Calculated properties

r2SCAN run on Ac₂ONF [P3m1, no. 156] finished: electrons per atom (filled shells, N 2p) = 3.8, band centre from the valence band top (filled shells, N 2p) = -0.88 eV, electrons per atom (filled shells, F 2p) = 5.5, band centre from the valence band top (filled shells, F 2p) = -5.54 eV
r2SCAN run on Hf₂Si (dihafnium silicide) [Pnma, no. 62] finished: electrons per atom (filled shells, Hf 5d) = 3.2, band centre from the Fermi level (filled shells, Hf 5d) = -2.12 eV, electrons per atom (filled shells, Si 3p) = 3.0, band centre from the Fermi level (filled shells, Si 3p) = -3.28 eV
r2SCAN run on Rh₂AgSn [Fm3̄m, no. 225] finished: electrons per atom (filled shells, Sn 5p) = 2.6, band centre from the Fermi level (filled shells, Sn 5p) = -3.96 eV
r2SCAN run on La₂IrZn₃Ga₄ [P4̄m2, no. 115] finished: electrons per atom (filled shells, Zn 3d) = 9.9, band centre from the Fermi level (filled shells, Zn 3d) = -7.60 eV, electrons per atom (filled shells, Ga 4s) = 1.3, band centre from the Fermi level (filled shells, Ga 4s) = -6.58 eV, electrons per atom (filled shells, Ga 4p) = 2.5, band centre from the Fermi level (filled shells, Ga 4p) = -2.84 eV
r2SCAN run on LiGaRh₄O₈ [F4̄3m, no. 216] finished: electrons per atom (filled shells, O 2p) = 4.9, band centre from the valence band top (filled shells, O 2p) = -4.79 eV
r2SCAN run on Mg₂Pd₅ [C2/c, no. 15] finished: electrons per atom (filled shells, Pd 4d) = 9.5, band centre from the Fermi level (filled shells, Pd 4d) = -2.56 eV
r2SCAN run on Ba2Ag15Ga2 [R-3m] finished: electrons per atom (filled shells, Ba 5p) = 6.0, band centre from the Fermi level (filled shells, Ba 5p) = -13.98 eV, electrons per atom (filled shells, Ag 4d) = 9.9, band centre from the Fermi level (filled shells, Ag 4d) = -4.88 eV, electrons per atom (filled shells, Ga 4s) = 1.5, band centre from the Fermi level (filled shells, Ga 4s) = -5.74 eV
r2SCAN run on Ti₅Ru₆As [Immm, no. 71] finished: electrons per atom (filled shells, Ti 3d) = 2.8, band centre from the Fermi level (filled shells, Ti 3d) = -3.17 eV, electrons per atom (filled shells, Ru 4d) = 7.4, band centre from the Fermi level (filled shells, Ru 4d) = -3.46 eV, electrons per atom (filled shells, As 4s) = 1.5, band centre from the Fermi level (filled shells, As 4s) = -13.33 eV
r2SCAN run on Ba2IrPdZn6 [Fm-3m] finished: electrons per atom (filled shells, Ba 5p) = 6.0, band centre from the Fermi level (filled shells, Ba 5p) = -14.23 eV, electrons per atom (filled shells, Ir 5d) = 8.7, band centre from the Fermi level (filled shells, Ir 5d) = -2.64 eV, electrons per atom (filled shells, Pd 4d) = 9.6, band centre from the Fermi level (filled shells, Pd 4d) = -3.49 eV
r2SCAN run on RhTeS₂ [R3̄m, no. 166] finished: electrons per atom (filled shells, Rh 4d) = 7.8, band centre from the Fermi level (filled shells, Rh 4d) = -3.24 eV, electrons per atom (filled shells, Te 5s) = 2.0, band centre from the Fermi level (filled shells, Te 5s) = -11.08 eV, electrons per atom (filled shells, Te 5p) = 3.8, band centre from the Fermi level (filled shells, Te 5p) = -2.97 eV
r2SCAN+rVV10 run on C6H12Cl6N8O2P6 [P-1] finished: electrons per atom (filled shells, C 2p) = 3.0, band centre from the valence band top (filled shells, C 2p) = -4.56 eV, electrons per atom (filled shells, H 1s) = 0.7, band centre from the valence band top (filled shells, H 1s) = -4.79 eV, electrons per atom (filled shells, P 3p) = 1.5, band centre from the valence band top (filled shells, P 3p) = -6.21 eV
r2SCAN run on Rb₄CdV₅O₁₅Cl [P4, no. 75] finished: electrons per atom (filled shells, Rb 4p) = 6.0, band centre from the valence band top (filled shells, Rb 4p) = -8.22 eV, electrons per atom (filled shells, Cd 4d) = 10, band centre from the valence band top (filled shells, Cd 4d) = -5.83 eV, electrons per atom (filled shells, V 3d) = 2.9, band centre from the valence band top (filled shells, V 3d) = -3.04 eV